Q: What does optB88-vdW//r²SCAN+rVV10 give for the reaction O-H* + HfCp2Cl2 → O-Hf(C5H5)2Cl* + HCl (HfCp2Cl2 = dichlorobis(cyclopentadienyl)hafnium) on TiN(111), with a full layer of O in the places of the next N, and H on one O in three (0.93 nm² cell) (remark: not checked against measurements)?
A: The reaction energy to the adsorbed products, relative to the separated reactants is -0.08 eV, the ΔE_rxn (separated reactants → separated products) is 0.42 eV and the ΔE_des (gaseous product) is 0.49 eV.

Q: What does DFT-LDA give for ZnO with 66.7% cation-site Mg doping in the layered-hexagonal (h-BN-type) phase, layers held planar (εxx = εyy = +2% referred to the wurtzite phase's (0001) plane, one SQS realization, Mg32Zn16O48) (remark: not checked against measurements)?
A: The ΔE relative to the wurtzite film is 30.0 meV per formula unit.

Task: estimate the transition-state theory on rev-vdW-DF2//r²SCAN+rVV10 result for the reaction [C2H5O]* + Mo(CO)6 → [C2H5O]Mo(CO)5* + CO at a full inhibitor layer of ethanol (bound by EtOH → C2H5O* + ½ H2; 6.7 per nm²) on bare W(110) surface (A = 1.48 nm², P = 10 Pa) (remark: not checked against measurements; from a constrained structure, not a true saddle; the final products' energy is unknown; with estimated vibrations).
Answer: log10 of the net rate per site in s⁻¹ at 150 °C, ignoring competing reactions -57.2, log10 of the net rate per site in s⁻¹ at 250 °C, ignoring competing reactions -46.8 and log10 of the net rate per site in s⁻¹ at 350 °C, ignoring competing reactions -39.6

Task: estimate the rev-vdW-DF2 result for an isolated Sn atom adsorbed on the clean α-Al2O3(0001) surface (before reaction with the surface) (remark: the same calculation in r2SCAN+rVV10 missed its lab check; the program warned about an electronic state).
Answer: energy gain on adsorption of an isolated atom, E(slab) + E(free atom) − E(adatom/slab) 1.99 eV

Task: estimate the B2GP-PLYP-D3(BJ)//ωB97X-D3(BJ) result for the gas-phase dissociative ionization e⁻ + InMe(AsH3) → In(AsH3)⁺ + CH3 + 2 e⁻ (remark: not checked against measurements).
Answer: thermochemical threshold at 0 K 7.40 eV

Q: What does transition-state theory on r²SCAN+rVV10 give for the reaction Si2H6(g) + H* → SiH3* + SiH4(g) (exchange with a surface group; the molecule's Si atom gives one of its own H atoms to the leaving group, and takes the surface's) at a surface Si atom on H/Si(001)-(2×1) with one subsurface C atom under the active site (2.36 nm² slab cell) (remark: not checked against measurements)?
A: The log10 of the rate in s⁻¹ per unoccupied site for gas-phase reactant at 1 Torr crossing the barrier at 400 °C is -10.1, the log10 of the rate in s⁻¹ per unoccupied site for gas-phase reactant at 1 Torr crossing the barrier at 600 °C is -7.1, the log10 of the rate in s⁻¹ per unoccupied site for gas-phase reactant at 1 Torr crossing the barrier at 800 °C is -5.2, the log10 of the rate in s⁻¹ per unoccupied site for gas-phase reactant at 1 Torr crossing the barrier at 1000 °C is -3.9, the log10 of the surface reaction rate constant in s⁻¹, starting from the adsorbed state, at 400 °C is -1.8 and the log10 of the surface reaction rate constant in s⁻¹, starting from the adsorbed state, at 600 °C is 1.5.

Q: What does r²SCAN+rVV10 give for the ligand transfer O* + Hhfac → O-H* + hfac*, which hands hfac to a top Co atom (originally bonded to 5 O) on pristine CoO(100) surface (lateral cell area of 1.42 nm²) (remark: a structure isn't fully relaxed)?
A: The ZPE(product) − ZPE(separated reactants) is -0.02 eV.

Task: estimate the r2SCAN meta-GGA result for a free-standing 1.56 nm diameter [0001] nanowire of MoP (space group P-6m2) (42 atoms per repeat, as Mo21P21) (remark: this method missed its lab check on elements' work functions; magnetic here, unlike the bulk, perhaps spuriously).
Answer: WF 4.53 eV

Task: estimate the harmonic transition-state theory on r²SCAN+rVV10//rev-vdW-DF2 result for the elementary step CH2CHCH2* + * → CH2CCH2* + H* on Mo(321) (remark: the same calculation in rev-vdW-DF2 missed its lab check on barriers).
Answer: log10(kf/s⁻¹) at 200 °C 4.9, log10(kf/s⁻¹) at 300 °C 6.2, log10(kf/s⁻¹) at 400 °C 7.2 and 300 °C reverse rate constant per site at unit coverages, log10(k/s⁻¹) 3.2

Q: What does PBE0-D3(BJ)//ωB97X-D3(BJ) give for dissociative electron attachment to gas-phase AlCl3(C2H4) yielding Cl⁻ and AlCl2(C2H4) (remark: not checked against measurements)?
A: The thermochemical threshold at 0 K is 0.72 eV.

Q: What does HSE06 hybrid DFT give for O vacancy in the vicinity of the a-SiO2/a-ZrO2 interface (site in the amorphous ZrO2 film, 0.3 Å off interface 1, bonds to 1 silicon and 1 zirconium) (remark: one site in one model; shallow levels aren't counted; a lower structure may be missing)?
A: The energetically favored charge state with the Fermi level at the top of the valence band of amorphous ZrO2 is 2 e and the stable charge state with the Fermi level at the conduction band minimum of a-ZrO2 is 0.00 e.

Task: estimate the ωB97M-V//r²SCAN+rVV10 result for the reaction Zn(NH3)2* + 2 F* → Zn vacancy + ZnF2(NH3)2(g) at a top Zn atom (originally bonded to 5 F) on ZnF2 (110) (lateral cell area of 1.65 nm²) (remark: not checked against measurements; a state may be metastable).
Answer: E_des(etch product) 3.96 eV